Simulation summary

We ran PBEsol on r2SCAN+rVV10 geometries on an isolated slab of 6 cation layers cleaved from bulk brookite TiO2 parallel to (001) (indices for (a, b, c) = (9.2, 5.4, 5.1) Å, 2 HF(ads) per 50 Å² on each side) (remark: not checked against measurements; these methods wrongly put other TiO2 phases below rutile) and found that its energy relative to the bulk rutile (P42/mnm) phase and free HF at 0 K is -37.5 meV per cation and its energy of the crystal that it was cut from relative to the bulk rutile (P42/mnm) phase is -41.9 meV per cation.